DFT results

HSE06 run on LiZrRhPb in F-43m, neutral Pb vacancy, 32-atom cell, from the pure elements (remark: doubtful: it includes the strain energy of another functional's geometry) finished: defect formation energy = 4.60 eV
PBEsol run on CsLiI2 in P4/nmm, neutral iodine interstitial (I(i)), 64-atom cell, from the pure elements finished: defect formation energy = 0.93 eV
r2SCAN run on TiNbCo4Ag2 in P-4m2, neutral missing cobalt atom (v(Co)) (next to 4 Ag, 4 Co and 4 Nb), 32-atom cell, from the pure elements (remark: doubtful) finished: defect formation energy = 1.44 eV
HSE06 run on W2SSeTe2 in P3m1, neutral Se vacancy, 24-atom cell, from the pure elements (remark: doubtful: it includes the strain energy of another functional's geometry) finished: defect formation energy = 3.78 eV
PET-MAD-S 1.6 (machine-learned potential) run on PdIn6 in P4/mmm, neutral missing indium atom (v(In)) (site 1 of 3), 28-atom cell, Pd-rich finished: defect formation energy = -0.23 eV
r²SCAN+rVV10 run on Rb2PtH4 in P42/mnm, neutral Rb vacancy, 56-atom cell, from the pure elements finished: defect formation energy = 4.36 eV
SevenNet-l3i5 (machine-learned potential) run on Cs4TeHI in I4mm, neutral missing cesium atom (v(Cs)) (next to 2 H), 35-atom cell, from the pure elements finished: defect formation energy = 1.60 eV
PBEsol run on Ti2VO6 in P42/mnm, neutral missing vanadium atom (Va(V)), 36-atom cell, from the pure elements finished: defect formation energy = 7.52 eV
r2SCAN run on Ca3Y3AgS8 in R-3m, neutral missing sulfur atom (v(S)) (5-fold site), 30-atom cell, from the pure elements finished: defect formation energy = 3.64 eV
r²SCAN+rVV10 run on NbIrNi4 in F-43m, neutral Nb vacancy, 24-atom cell, from the pure elements finished: defect formation energy = 5.15 eV
r²SCAN+SOC run on YHfPt6 in P4/mmm, neutral missing yttrium atom (v(Y)), 32-atom cell, from the pure elements (remark: doubtful: it includes the strain energy of another functional's geometry) finished: defect formation energy = 5.62 eV
HSE06 run on TlZnCl3 in Cc, neutral zinc on the thallium site (Zn(Tl)), 30-atom cell, from the pure elements (remark: doubtful: it relaxed to a cell whose proportions differ from the given one's by over 8%) finished: defect formation energy = 1.86 eV